{"compound": "interstitial-type O defect near the interface of an orthorhombic HfO2(100) layer on non-crystalline SiO2", "system": "1.2 Å into the amorphous SiO2 from interface 1, bonded to 2 O at charge +2, bonded to 1 Hf + 1 Si at charge -2", "method": "hybrid DFT (HSE06)", "remark": "one site in one model", "net spin moment, q = 0 [Bohr magnetons]": 0.00, "shortest bond length of the O atom, to O, charge state 0 [angstrom]": 1.440, "partial charge of the oxygen atom from intrinsic atomic orbitals, charge state 0 [e]": -0.45}
{"compound": "Sn_Ga near the interface of an a-SiO2 layer on a-InGaZnO4 (model #2)", "system": "2.5 Å into the amorphous InGaZnO4 from interface 1, at a site bonded to 4 O", "method": "hybrid DFT (HSE06)", "remark": "one site in one model", "net spin moment, q = +1 [Bohr magnetons]": 0.00, "d_min of the Sn atom (bond to O, q = +1) [angstrom]": 1.915, "partial charge of the tin atom from intrinsic atomic orbitals, charge state +1 [e]": 1.75}